ScTeCl, atomically thin sheet, uniaxially strained by +2% along a shortest lattice vector / r2SCAN / hole effective mass (harmonic mean over directions): 1.691 m₀ / strain energy: 0.586 meV per atom / σ2D (uniaxial, tensile positive): 0.228 N/m
ordered Hf0.5Zr0.5O2 (P-4m2, No. 115), under biaxial strain of +3% in the (001) plane / PET-OMat-S+D3(BJ) (machine-learned potential) / strain energy: 33.85 meV per atom / half-trace of the in-plane stress tensor (compression negative): 15.38 GPa
YScAlN3 (I4mm, No. 107) / MACE-MPA-0 (machine-learned potential) / mean atomic volume: 12.0 A^3/atom
ordered CsBr0.5I0.5 (P4/mmm, No. 123) / r2SCAN (remark: doubtful) / hole effective mass (harmonic mean over directions): 1.395 m₀
BiSbSeTe2 (R3m, No. 160), -1.2% strain applied along the [0001] axis / PBE+D3(BJ) / average Poisson strain: 0.335 %
Al2AsN (Cm, No. 8), under biaxial strain of +0.5% in the (010) plane / PBEsol / mean atomic volume: 15.7 A^3/atom
Li4NbO4 (I4/m, No. 87) / PBEsol / unit-cell edge length a: 7.630 Å / c: 3.258 Å / volumetric mass density: 3.234 g/cm³ / mean nearest-neighbour distance: 1.923 Å / min. O–1NN distance: 1.921 Å / longest O bond length in the first coordination shell: 2.043 Å
Ta2O5 (Cmmm), +4.5% uniaxial strain along [001] / PBE / strain energy: 53.12 meV per atom / uniaxial normal stress (compression negative): 25.54 GPa